Relaxed structures from a DFT study of an ordered monolayer of the thiol C12H26S (R-SH → RS* + ½ H2, R = dodecyl) on bare NiAl(110)

They can include metastable forms, forms that only their symmetry keeps from distorting, and reference structures, such as a clean host or a free molecule. Many lattices were held, and may come from another functional. Learned potentials proposed many of the starting structures, and made any amorphous part.

A slab (8 Al, 12 C, 25 H, 8 Ni and 1 S atoms), relaxed in rev-vdW-DF2 with the first 8 atoms held:
54
Lattice="-2.8575 4.0411 0 -2.8575 -4.0411 0 0 0 42" pbc="T T F"
Ni -2.857 -2.02 1
Al -4.286 0 1
Al -1.429 0 1
Ni -2.857 2.021 1
Al -1.429 -2.021 3.021
Ni -2.857 0 3.021
Ni 0 0 3.021
Al -1.429 2.021 3.021
Al -1.402 0.055 5.038
Ni -2.829 -1.977 5.051
Al -4.308 0.032 5.053
Ni -2.9 2.061 5.094
Ni -2.82 0.035 6.917
Ni -2.85 -4.02 7.116
Al -4.281 -1.996 7.061
Al -1.423 -1.919 7.251
S -4.772 0.705 9.068
H -3.541 -1.626 9.748
H -1.98 0.299 9.961
C -3.089 -2.507 10.238
C -1.293 0.587 10.777
H -2.442 -2.14 11.052
H -0.812 -0.343 11.132
H -2.534 2.171 11.561
H -3.887 0.076 11.771
C -2.068 1.237 11.927
C -3.142 0.344 12.543
H -1.357 1.545 12.717
H -2.684 -0.611 12.865
H -4.27 1.96 13.438
H -2.847 3.94 13.588
C -3.839 0.987 13.741
C -4.934 0.117 14.353
H -3.086 1.227 14.516
H -4.506 -0.866 14.631
H -3.163 -2.316 15.309
H -1.752 -0.332 15.458
C -2.733 -3.299 15.581
C -0.962 -0.13 16.207
H -4.814 0.958 16.34
H -3.391 2.922 16.461
H -2.02 1.471 17.206
H -3.47 -0.58 17.375
C -1.586 0.484 17.459
C -2.659 -0.39 18.104
H -0.79 0.689 18.199
H -2.23 -1.383 18.338
H -3.687 1.201 19.144
H -2.28 3.16 19.329
C -3.251 0.212 19.379
C -4.31 -0.675 20.027
H -2.437 0.406 20.101
H -3.882 -1.646 20.325
H -4.739 -0.208 20.928

A slab (8 Al, 12 C, 25 H, 8 Ni and 1 S atoms), relaxed in rev-vdW-DF2 with the first 8 atoms held:
54
Lattice="-2.8575 4.0411 0 -2.8575 -4.0411 0 0 0 42" pbc="T T F"
Ni -2.857 -2.02 1
Al -4.286 0 1
Al -1.429 0 1
Ni -2.857 2.021 1
Al -1.429 -2.021 3.021
Ni -2.857 0 3.021
Ni 0 0 3.021
Al -1.429 2.021 3.021
Ni -2.845 -1.966 5.058
Al -4.287 0.044 5.053
Al -1.428 0.057 5.076
Ni -2.869 2.073 5.051
Ni -2.812 -3.964 7.118
Al -1.424 -1.882 7.085
Ni -2.907 0.056 7.114
Al -1.433 2.006 7.053
S -4.267 0.234 8.932
H -1.926 -1.516 9.742
H -3.048 2.106 9.889
C -4.073 1.738 10.052
H -0.466 0.276 11.406
C -4.29 1.353 11.507
H -3.482 -2.014 11.603
H -3.688 0.456 11.751
C -2.888 -2.892 11.928
H -3.869 2.175 12.119
C -2.996 -3.043 13.447
H -2.122 1.834 13.528
H -2.097 0.077 13.71
H -5.322 0.082 13.775
H -2.445 -2.203 13.914
C -1.562 1.004 13.999
C -1.606 1.19 15.516
H -3.577 2.07 15.486
H -3.891 -1.937 15.77
H -3.568 0.37 15.962
H -1.074 0.358 16.018
C -3.018 1.324 16.084
H -2.161 -1.423 17.471
C -3.039 1.753 17.551
H -2.49 2.71 17.65
C -1.591 -2.118 18.117
H -4.988 0.956 18.065
H -2.476 1.021 18.163
H -3.596 -0.743 19.444
C -1.614 -1.6 19.555
H -1.076 -0.632 19.601
H -3.557 -2.39 20.074
C -3.028 -1.419 20.11
H -3.905 1.75 20.209
C -3.049 -0.876 21.538
H -2.546 0.104 21.597
H -4.079 -0.747 21.908
H -2.527 -1.558 22.229

A slab (8 Al, 12 C, 25 H, 8 Ni and 1 S atoms), relaxed in rev-vdW-DF2 with the first 8 atoms held:
54
Lattice="5.7149 0 0 0 4.0411 0 0 0 42" pbc="T T F"
Al 1.429 0 1
Al 4.286 0 1
Ni 0 2.021 1
Ni 2.857 2.021 1
Ni 0 0 3.021
Ni 2.857 0 3.021
Al 1.429 2.021 3.021
Al 4.286 2.021 3.021
Al 4.256 0.032 5.03
Ni 0.022 2.039 5.032
Al 1.452 0.037 5.063
Ni 2.842 2.067 5.129
Ni 5.666 0.02 6.915
Ni 2.875 0.019 7.087
Al 4.326 2.056 7.104
Al 1.393 2.081 7.239
S 1.994 0.718 9.079
H 3.731 2.384 9.486
H 4.801 0.177 10.099
C 3.217 1.64 10.125
C 4.22 0.754 10.843
H 2.598 2.21 10.838
H 0.04 2.259 11.053
H 3.681 0.029 11.477
C 5.179 1.579 11.709
H 1.039 0.11 11.869
H 4.588 2.223 12.386
C 0.426 0.735 12.545
H 1.926 2.267 12.836
H 5.556 0.034 13.169
C 1.341 1.559 13.451
H 2.91 0.084 13.637
H 0.719 2.187 14.118
C 2.3 0.725 14.301
H 3.819 2.241 14.552
H 1.714 0.034 14.935
C 3.229 1.554 15.187
H 4.797 0.08 15.388
H 2.618 2.2 15.845
C 4.182 0.723 16.046
H 5.69 2.247 16.304
H 3.592 0.034 16.677
C 5.105 1.555 16.937
H 0.959 0.08 17.135
H 4.49 2.193 17.598
C 0.352 0.73 17.793
H 1.857 2.258 18.003
H 5.485 0.051 18.442
C 1.284 1.579 18.658
H 2.914 0.142 18.915
H 0.673 2.231 19.307
C 2.26 0.785 19.526
H 2.908 1.462 20.107
H 1.729 0.137 20.241

A slab (20 Al, 24 C, 50 H, 20 Ni and 2 S atoms), relaxed in rev-vdW-DF2 with the first 20 atoms held:
116
Lattice="-8.5724 8.0821 0 -2.8575 -4.0411 0 0 0 42" pbc="T T F"
Ni -2.857 -2.02 1
Al -4.286 0 1
Al -1.429 0 1
Ni -8.572 2.021 1
Ni -5.715 2.021 1
Ni -2.858 2.021 1
Al -10.001 4.041 1
Al -7.144 4.041 1
Al -4.286 4.041 1
Ni -8.572 6.062 1
Al -4.286 -2.021 3.021
Al -1.429 -2.021 3.021
Ni -5.715 0 3.021
Ni -2.857 0 3.021
Ni 0 0 3.021
Al -7.144 2.021 3.021
Al -4.286 2.021 3.021
Ni -8.572 4.041 3.021
Ni -5.715 4.041 3.021
Al -7.144 6.062 3.021
Ni -5.697 2.003 4.991
Al -4.282 4.017 5.007
Ni -2.892 -2.057 5.064
Al -4.278 -0.033 5.088
Al -1.466 -0.045 5.058
Ni -8.59 1.993 5.079
Ni -2.84 1.974 5.138
Al -9.979 4.019 5.064
Al -7.154 4.009 5.069
Ni -8.538 6.031 5.096
Ni -5.799 -0.029 6.949
Ni -0.031 -0.022 6.929
Ni -5.679 4.025 6.958
Al -7.095 1.997 7.081
Ni -8.547 4.04 7.111
Al -10.001 6.049 7.088
Ni -2.887 -0.012 7.155
Al -4.337 2.007 7.169
Al -4.308 -2.109 7.285
Al -7.132 5.994 7.266
S -3.834 -0.698 9.121
S -9.311 3.287 9.106
H -7.686 1.518 9.55
H -6.349 3.678 9.525
H -2.31 -2.529 9.685
H -0.918 -0.446 9.966
C -8.007 2.424 10.101
C -2.69 -1.648 10.234
C -6.816 3.297 10.457
H -5.463 1.623 10.681
C -1.548 -0.819 10.797
H -4.012 3.643 10.757
H -3.344 -2.019 11.043
H -8.531 2.08 11.008
H -7.156 4.184 11.021
H -8.864 5.56 11.203
H -1.951 0.071 11.316
C -5.785 2.506 11.267
H -10.344 3.587 11.609
C -4.555 3.32 11.666
C -9.271 6.425 11.761
H -3.254 1.639 12.044
H -4.679 -0.336 12.188
H -6.268 2.109 12.18
H -4.877 4.244 12.185
C -8.123 7.199 12.405
C -3.607 2.543 12.578
H -9.919 6.002 12.552
H -6.937 5.431 12.808
H -8.285 3.393 13.043
H -11.385 4.021 12.968
C -5.262 -0.689 13.061
C -7.27 6.342 13.342
H -3.993 -2.385 13.497
H -4.169 2.173 13.458
H -5.62 0.225 13.573
H -2.546 -0.329 13.686
C -8.904 3.035 13.888
C -4.357 -1.473 14.01
H -7.892 5.98 14.182
H -7.735 1.259 14.296
H -9.231 3.948 14.423
C -3.162 -0.68 14.535
H -6.187 3.236 14.472
C -8.045 2.183 14.822
H -4.957 -1.836 14.867
H -1.913 -2.386 14.982
H -3.525 0.236 15.04
H -0.477 -0.332 15.269
C -6.805 2.914 15.334
C -2.295 -1.485 15.503
H -8.655 1.848 15.681
H -5.655 1.138 15.783
H -7.115 3.846 15.845
H -4.086 3.104 15.93
C -1.118 -0.707 16.088
H -2.924 -1.866 16.329
C -5.956 2.076 16.288
H -8.474 5.644 16.535
H -1.495 0.192 16.612
C -4.709 2.798 16.793
H -9.86 3.649 16.851
C -8.847 6.546 17.058
H -3.58 1.015 17.248
H -6.575 1.768 17.152
H -5.008 3.739 17.295
H -4.837 -1.057 17.404
C -10.527 3.278 17.645
C -3.869 1.955 17.753
H -9.493 6.175 17.874
C -5.475 -1.366 18.248
H -10.875 4.153 18.218
H -9.925 2.652 18.324
H -4.492 1.655 18.614
H -5.738 -0.455 18.809
H -4.871 -2.006 18.911

A slab (20 Al, 24 C, 50 H, 20 Ni and 2 S atoms), relaxed in rev-vdW-DF2 with the first 20 atoms held:
116
Lattice="-8.5724 8.0821 0 -2.8575 -4.0411 0 0 0 42" pbc="T T F"
Ni -2.857 -2.02 1
Al -4.286 0 1
Al -1.429 0 1
Ni -8.572 2.021 1
Ni -5.715 2.021 1
Ni -2.858 2.021 1
Al -10.001 4.041 1
Al -7.144 4.041 1
Al -4.286 4.041 1
Ni -8.572 6.062 1
Al -4.286 -2.021 3.021
Al -1.429 -2.021 3.021
Ni -5.715 0 3.021
Ni -2.857 0 3.021
Ni 0 0 3.021
Al -7.144 2.021 3.021
Al -4.286 2.021 3.021
Ni -8.572 4.041 3.021
Ni -5.715 4.041 3.021
Al -7.144 6.062 3.021
Al -10.003 4.012 5.019
Ni -8.558 6.029 5.011
Ni -2.837 -2.033 5.056
Al -4.284 -0.032 5.063
Al -1.408 -0.034 5.054
Ni -5.788 1.94 5.128
Ni -8.569 1.96 5.107
Ni -2.833 1.977 5.056
Al -7.137 3.989 5.067
Al -4.333 3.977 5.092
Ni -8.635 3.996 6.939
Al -4.283 2.002 7.027
Ni -11.383 4.014 7.002
Al -4.233 -2.096 7.104
Ni -5.753 -0.062 7.059
Ni -2.735 -0.042 7.072
Al -7.188 6.038 7.144
Ni -5.834 3.99 7.172
Al -9.945 6.015 7.177
Al -7.221 1.893 7.301
S -4.274 -0.249 8.752
S -6.358 3.049 9.191
H -8.65 3.841 9.44
H -1.785 1.547 9.74
H -7.227 5.895 9.796
C -7.769 3.825 10.108
C -4.458 -1.491 10.161
H -3.666 3.069 10.477
C -7.48 5.219 10.639
H -3.476 -1.487 10.665
H -9.561 5.806 10.715
H -5.091 1.066 10.945
H -7.978 3.127 10.937
C -5.587 -1.029 11.066
H -11.132 3.855 11.152
H -6.591 5.2 11.297
C -8.687 5.783 11.397
C -5.306 0.316 11.728
H -2.894 2.232 11.834
H -7.374 0.869 11.953
C -8.456 7.179 11.977
H -1.96 -0.336 12.218
H -8.956 5.089 12.217
H -4.39 0.236 12.347
H -5.962 2.916 12.338
C -6.462 0.83 12.581
H -10.39 3.129 12.589
H -3.476 -2.338 12.817
C -1.05 -0.424 12.845
C -6.187 2.213 13.164
H -6.684 0.117 13.398
H -8.261 2.781 13.402
C -3.658 -3.136 13.561
H -1.278 -1.2 13.602
H -6.887 4.86 13.737
H -5.266 2.173 13.78
H -2.892 1.353 13.896
C -7.334 2.759 14.01
H -2.726 -3.212 14.155
H -4.44 -0.595 14.415
C -1.952 1.314 14.481
C -7.066 4.153 14.571
H -7.541 2.061 14.844
H -9.134 4.71 14.861
C -4.603 -1.381 15.177
H -2.108 0.525 15.242
H -6.125 4.134 15.155
H -7.781 6.788 15.23
H -3.85 3.049 15.477
C -8.198 4.676 15.452
H -3.674 -1.415 15.78
H -5.476 1.156 15.943
C -7.928 6.055 16.047
C -5.774 -0.984 16.074
H -8.386 3.955 16.27
H -1.431 -1.546 16.416
H -6.973 6.033 16.609
H -2.964 -3.474 16.732
C -5.616 0.388 16.728
H -3.056 2.291 16.859
H -7.731 0.728 17
C -9.045 6.536 16.972
H -4.691 0.405 17.336
H -6.561 2.936 17.458
C -0.233 -0.157 17.558
C -6.806 0.774 17.607
H -9.174 5.808 17.796
H -2.329 0.291 17.95
H -10.705 3.887 18.11
C -6.675 2.16 18.233
H -6.931 0.016 18.402
C -1.361 0.302 18.479
H -7.559 2.416 18.84
H -4.052 -2.716 18.854
H -5.791 2.218 18.888
H -1.456 -0.365 19.352

A slab (20 Al, 24 C, 50 H, 20 Ni and 2 S atoms), relaxed in rev-vdW-DF2 with the first 20 atoms held:
116
Lattice="-8.5724 8.0821 0 -2.8575 -4.0411 0 0 0 42" pbc="T T F"
Ni -2.857 -2.02 1
Al -4.286 0 1
Al -1.429 0 1
Ni -8.572 2.021 1
Ni -5.715 2.021 1
Ni -2.858 2.021 1
Al -10.001 4.041 1
Al -7.144 4.041 1
Al -4.286 4.041 1
Ni -8.572 6.062 1
Al -4.286 -2.021 3.021
Al -1.429 -2.021 3.021
Ni -5.715 0 3.021
Ni -2.857 0 3.021
Ni 0 0 3.021
Al -7.144 2.021 3.021
Al -4.286 2.021 3.021
Ni -8.572 4.041 3.021
Ni -5.715 4.041 3.021
Al -7.144 6.062 3.021
Ni -2.854 2 5.022
Al -10.03 4.002 5.048
Ni -8.603 6.046 5.022
Ni -2.872 -2.059 5.07
Al -7.143 0.001 5.067
Al -4.263 -0.002 5.053
Al -1.452 -0.027 5.073
Ni -8.52 2.032 5.1
Ni -5.719 2.033 5.113
Al -7.1 4.059 5.088
Ni -8.599 4.016 6.949
Ni -5.681 0.001 6.951
Al -4.314 -1.971 7.089
Ni -0.037 -0.053 7.114
Al -4.247 1.99 7.142
Al -10.009 5.958 7.097
Al -7.174 6.034 7.09
Ni -2.831 -0.031 7.165
Ni -5.63 4.037 7.165
Al -7.098 2.108 7.279
S -1.425 -0.278 8.941
S -7.999 1.014 9.163
H -2.053 -2.638 9.434
H -5.704 0.244 9.438
H -4.247 2.241 9.845
H -8.084 5.706 9.923
C -1.602 -1.815 10.019
C -6.584 0.279 10.106
H -9.376 3.706 10.557
C -4.023 2.945 10.673
C -8.888 5.803 10.679
H -4.809 -1.692 10.821
H -2.357 -1.508 10.762
H -6.38 1.003 10.914
H -3.356 0.329 11.313
H -4.932 2.983 11.302
C -9.118 4.44 11.345
H -8.541 6.548 11.417
C -2.838 2.416 11.484
H -7.049 3.838 11.466
H -8.447 1.83 12.008
H -10 4.504 12.014
C -3.101 1.05 12.112
C -7.922 3.921 12.143
H -5.439 -0.899 12.279
H -1.033 0.444 12.263
H -3.994 1.113 12.764
C -8.202 2.567 12.797
H -2.422 -1.57 12.892
C -1.914 0.54 12.928
H -7.643 4.658 12.92
H -6.127 1.996 13.048
H -9.112 2.649 13.426
H -4.672 3.982 13.443
C -2.169 -0.791 13.635
H -1.642 1.301 13.685
C -7.052 2.04 13.657
H -8.661 6.734 13.832
H -3.064 -0.693 14.281
C -7.322 0.66 14.258
H -10.04 4.715 14.431
C -0.985 -1.26 14.479
H -5.25 0.087 14.522
H -6.84 2.76 14.47
H -3.779 2.07 14.901
H -5.391 4.742 14.865
C -6.178 0.13 15.125
H -0.74 -0.486 15.229
C -9.797 5.488 15.184
H -7.704 4.99 15.377
C -3.599 2.792 15.72
H -2.119 -2.51 15.833
H -5.972 0.848 15.941
H -9.021 2.906 15.897
H -4.393 -1.82 16.048
C -8.606 5.026 16.021
H -4.541 2.829 16.301
H -2.965 0.178 16.382
C -2.482 2.267 16.623
C -8.803 3.66 16.678
H -6.704 3.193 16.84
H -8.391 5.781 16.801
C -2.778 0.887 17.208
H -9.698 3.689 17.331
H -5.161 -1.055 17.445
H -7.992 1.068 17.375
H -0.708 0.277 17.539
C -7.594 3.208 17.497
H -3.721 0.934 17.785
C -1.657 0.351 18.098
C -7.78 1.834 18.138
H -7.382 3.959 18.278
H -1.892 -0.652 18.489
H -6.883 1.517 18.694
H -8.628 1.841 18.843
H -1.481 1.015 18.96
